Calculated properties

CsNaSn2O3 (R32, rhombohedral)
functional: r2SCAN+rVV10
DOS effective mass of electrons m_de: 0.82 mₑ
m*_e along the lightest axis: 0.48 mₑ
maximum directional electron effective mass: 0.67 mₑ
energy separation to the next conduction band at the CBM: 0.78 eV
hole density-of-states effective mass: 0.41 mₑ
lowest hole effective mass in any crystal direction: 0.34 mₑ

Cr2S2IBr (Pmm2, orthorhombic)
functional: r2SCAN+rVV10
DOS effective mass of electrons m_de: 2.79 mₑ
m*_e along the lightest axis: 0.25 mₑ
maximum directional electron effective mass: 32.93 mₑ
energy separation to the next conduction band at the CBM: 0.01 eV
hole density-of-states effective mass: 1.16 mₑ
lowest hole effective mass in any crystal direction: 0.56 mₑ

CsTlCl2 (Pm, monoclinic)
functional: r²SCAN
DOS effective mass of electrons m_de: 1.276 mₑ
m*_e along the lightest axis: 0.335 mₑ
maximum directional electron effective mass: 6.655 mₑ
energy separation to the next conduction band at the CBM: 1.68 eV
hole density-of-states effective mass: 0.801 mₑ
lowest hole effective mass in any crystal direction: 0.526 mₑ

Mg2Mn3Se3S2 (I4/mmm, tetragonal)
functional: r²SCAN
DOS effective mass of electrons m_de: 1.74 mₑ
m*_e along the lightest axis: 1.05 mₑ
maximum directional electron effective mass: 18.07 mₑ
energy separation to the next conduction band at the CBM: 0.19 eV
hole density-of-states effective mass: 0.81 mₑ
lowest hole effective mass in any crystal direction: 0.26 mₑ

K2SnGeSb2 (R3m, rhombohedral)
functional: r2SCAN+rVV10
DOS effective mass of electrons m_de: 0.13 mₑ
m*_e along the lightest axis: 0.09 mₑ
maximum directional electron effective mass: 0.39 mₑ
energy separation to the next conduction band at the CBM: 1.22 eV
hole density-of-states effective mass: 1.07 mₑ
lowest hole effective mass in any crystal direction: 0.15 mₑ

barium oxide (P63/mmc, hexagonal)
functional: r²SCAN
DOS effective mass of electrons m_de: 1.41 mₑ
m*_e along the lightest axis: 0.58 mₑ
maximum directional electron effective mass: 0.65 mₑ
energy separation to the next conduction band at the CBM: 0.98 eV
hole density-of-states effective mass: 3.06 mₑ
lowest hole effective mass in any crystal direction: 1.37 mₑ
observed: BaO (phase not stated): electron mass 0.86 m_e (500 to 700 K, polaron, Hall mobility)

ZrNbS6 (Pm, monoclinic)
functional: r2SCAN+D4
DOS effective mass of electrons m_de: 1.37 mₑ
minimum interband spacing to the next-higher band over near-edge electron states: 0.77 eV
m*_e along the lightest axis: 0.33 mₑ
maximum directional electron effective mass: 3.78 mₑ
energy separation to the next conduction band at the CBM: 1.39 eV
hole density-of-states effective mass: 8.68 mₑ

Ga2PSe (P-3m1)
functional: r²SCAN
DOS effective mass of electrons m_de: 0.13 mₑ
m*_e along the lightest axis: 0.11 mₑ
maximum directional electron effective mass: 0.15 mₑ
energy separation to the next conduction band at the CBM: 0.81 eV
hole density-of-states effective mass: 0.69 mₑ
lowest hole effective mass in any crystal direction: 0.12 mₑ

Sr3PbS4 (P4/mmm, tetragonal)
functional: r²SCAN
DOS effective mass of electrons m_de: 0.98 mₑ
m*_e along the lightest axis: 0.17 mₑ
energy separation to the next conduction band at the CBM: 1.15 eV
hole density-of-states effective mass: 0.94 mₑ
lowest hole effective mass in any crystal direction: 0.19 mₑ
effective hole mass m_h* along the direction of largest mass: 23.87 mₑ

NaAgSe (P4/nmm)
functional: r2SCAN+rVV10
DOS effective mass of electrons m_de: 0.12 mₑ
m*_e along the lightest axis: 0.11 mₑ
maximum directional electron effective mass: 0.18 mₑ
energy separation to the next conduction band at the CBM: 3.14 eV
hole density-of-states effective mass: 1.89 mₑ
lowest hole effective mass in any crystal direction: 0.50 mₑ

lithium indium diselenide (Pna21, orthorhombic)
functional: r2SCAN+rVV10
DOS effective mass of electrons m_de: 0.26 mₑ
m*_e along the lightest axis: 0.24 mₑ
maximum directional electron effective mass: 0.31 mₑ
energy separation to the next conduction band at the CBM: 0.78 eV
hole density-of-states effective mass: 1.61 mₑ
lowest hole effective mass in any crystal direction: 0.92 mₑ

Sr2BiVO6 (Cmc21, orthorhombic)
functional: r²SCAN
DOS effective mass of electrons m_de: 21.19 mₑ
m*_e along the lightest axis: 6.18 mₑ
maximum directional electron effective mass: 35.92 mₑ
energy separation to the next conduction band at the CBM: 0.04 eV
hole density-of-states effective mass: 7.56 mₑ
lowest hole effective mass in any crystal direction: 1.81 mₑ

magnesium cyanamide (R-3m, rhombohedral)
functional: r²SCAN
DOS effective mass of electrons m_de: 2.225 mₑ
m*_e along the lightest axis: 0.758 mₑ
maximum directional electron effective mass: 1.082 mₑ
smallest direct gap between the first and second conduction bands near the band edge: 3.38 eV
hole density-of-states effective mass: 3.29 mₑ
lowest hole effective mass in any crystal direction: 1.428 mₑ

HgAsO3 (P63/mcm, hexagonal)
functional: r2SCAN+rVV10
DOS effective mass of electrons m_de: 0.23 mₑ
m*_e along the lightest axis: 0.15 mₑ
maximum directional electron effective mass: 0.29 mₑ
energy separation to the next conduction band at the CBM: 2.08 eV
hole density-of-states effective mass: 1.58 mₑ
lowest hole effective mass in any crystal direction: 0.38 mₑ

beta-V2O5 (P21/m)
functional: r2SCAN+rVV10
DOS effective mass of electrons m_de: 2.61 mₑ
m*_e along the lightest axis: 0.55 mₑ
energy separation to the next conduction band at the CBM: 0.15 eV
hole density-of-states effective mass: 5.16 mₑ
lowest hole effective mass in any crystal direction: 2.54 mₑ
effective hole mass m_h* along the direction of largest mass: 5.14 mₑ

Ta2NbN3S3 (P-1, triclinic)
functional: r²SCAN
DOS effective mass of electrons m_de: 1.88 mₑ
m*_e along the lightest axis: 0.27 mₑ
maximum directional electron effective mass: 27.14 mₑ
energy separation to the next conduction band at the CBM: 0.19 eV
hole density-of-states effective mass: 0.49 mₑ
lowest hole effective mass in any crystal direction: 0.14 mₑ

Sr2ZnTeO6 (I4/m)
functional: r2SCAN+rVV10
DOS effective mass of electrons m_de: 0.35 mₑ
m*_e along the lightest axis: 0.33 mₑ
maximum directional electron effective mass: 0.37 mₑ
energy separation to the next conduction band at the CBM: 3.68 eV
hole density-of-states effective mass: 3.20 mₑ
lowest hole effective mass in any crystal direction: 1.72 mₑ

MnS (P63/mmc)
functional: r2SCAN+rVV10
DOS effective mass of electrons m_de: 1.73 mₑ
m*_e along the lightest axis: 0.70 mₑ
maximum directional electron effective mass: 0.99 mₑ
energy separation to the next conduction band at the CBM: 0.33 eV
hole density-of-states effective mass: 0.88 mₑ
lowest hole effective mass in any crystal direction: 0.55 mₑ

RhPS (P213, cubic)
functional: r2SCAN+rVV10
DOS effective mass of electrons m_de: 9.04 mₑ
m*_e along the lightest axis: 1.54 mₑ
maximum directional electron effective mass: 1.54 mₑ
energy separation to the next conduction band at the CBM: 0.52 eV
hole density-of-states effective mass: 2.49 mₑ
lowest hole effective mass in any crystal direction: 0.45 mₑ

TlPbSeCl (P4/mmm, tetragonal)
functional: r2SCAN+rVV10
DOS effective mass of electrons m_de: 0.54 mₑ
m*_e along the lightest axis: 0.22 mₑ
maximum directional electron effective mass: 0.43 mₑ
energy separation to the next conduction band at the CBM: 0.40 eV
hole density-of-states effective mass: 0.55 mₑ
lowest hole effective mass in any crystal direction: 0.11 mₑ

indium borate (Pnnm, orthorhombic)
functional: r²SCAN
DOS effective mass of electrons m_de: 0.44 mₑ
m*_e along the lightest axis: 0.39 mₑ
maximum directional electron effective mass: 0.49 mₑ
energy separation to the next conduction band at the CBM: 1.44 eV
hole density-of-states effective mass: 4.21 mₑ
lowest hole effective mass in any crystal direction: 1.06 mₑ

LuOI (P4/nmm)
functional: r²SCAN
DOS effective mass of electrons m_de: 4.80 mₑ
m*_e along the lightest axis: 1.54 mₑ
maximum directional electron effective mass: 5.13 mₑ
energy separation to the next conduction band at the CBM: 0.00 eV
hole density-of-states effective mass: 3.63 mₑ
lowest hole effective mass in any crystal direction: 0.47 mₑ

Si7AsH7 (P1, triclinic)
functional: r2SCAN+rVV10
DOS effective mass of electrons m_de: 0.86 mₑ
m*_e along the lightest axis: 0.21 mₑ
maximum directional electron effective mass: 3.66 mₑ
energy separation to the next conduction band at the CBM: 0.62 eV
hole density-of-states effective mass: 0.84 mₑ
effective hole mass m_h* along the direction of largest mass: 3.78 mₑ

Sn4Se3I2 (P-3m1, trigonal)
functional: r2SCAN+rVV10
DOS effective mass of electrons m_de: 0.32 mₑ
m*_e along the lightest axis: 0.29 mₑ
maximum directional electron effective mass: 0.42 mₑ
energy separation to the next conduction band at the CBM: 0.84 eV
hole density-of-states effective mass: 0.12 mₑ
lowest hole effective mass in any crystal direction: 0.10 mₑ